Computed values

When alpha-MoO3 is calculated with GLLB-SC, the hole mass (harmonic mean over directions) is 1.703 m_e. When In2Ga4AsP5 (Cm) is calculated with LDA, the hole mass (harmonic mean over directions) is 0.156 m_e. When Al2Ga2MgZnO8 (Imm2) is calculated with r²SCAN (remark: doubtful), the hole mass (harmonic mean over directions) is 2.208 m_e. When Pb4HfTiSn2O12 (I4mm) is calculated with PBEsol, the hole mass (harmonic mean over directions) is 0.760 m_e. When a 2D form of YCl3 (C2/m) (2 layers) is calculated with PBE+D3(BJ) (remark: doubtful), the hole mass (harmonic mean over directions) is 4.709 m_e. We ran LAK on Cs3KP2O6F2 (Pmn21) (remark: doubtful) and found that its hole mass (harmonic mean over directions) is 6.124 m_e. When HfPtS4 (P2/m) is calculated with PBEsol (remark: doubtful: the cell's symmetry or starting geometry may have kept it from a lower structure), the hole mass (harmonic mean over directions) is 0.680 m_e. We ran r²SCAN on Cs2Pt3S4 (Fmmm) and found that its hole mass (harmonic mean over directions) is 1.205 m_e. When Sn4Ge4SSe5Te2 (Pm) is calculated with optB88-vdW, the hole mass (harmonic mean over directions) is 0.831 m_e. When Pb2ZrHfO6 (I4/m) is calculated with PBE, the hole mass (harmonic mean over directions) is 0.717 m_e. We ran PBE on a 2D form of CdGeBr6 (remark: doubtful) and found that its hole mass (harmonic mean over directions) is 1.547 m_e. When a 2D form of 3R-MoSSe (3 layers) is calculated with optB86b-vdW, the hole mass (harmonic mean over directions) is 0.953 m_e. We ran PBE on ScInSi2O7 (C2) and found that its hole mass (harmonic mean over directions) is 2.414 m_e, its shear modulus (Hill average) is 65.77 GPa, its Young's modulus (Hill average) is 172.7 GPa, its highest zone-centre vibration of the computed cell is 1107 cm⁻¹, its Poisson's ratio (Hill average) is 0.313 and its longitudinal speed of sound in a polycrystal is 7.697 km/s. When Cs3Rb3Cl3IBr2 (Cmm2) is calculated with r²SCAN (remark: doubtful), the hole mass (harmonic mean over directions) is 1.470 m_e. We ran PBEsol on rutile-type SiO2 and found that its hole mass (harmonic mean over directions) is 1.242 m_e. We ran rSCAN on Sb3As5O12 (P1) and found that its hole mass (harmonic mean over directions) is 2.774 m_e.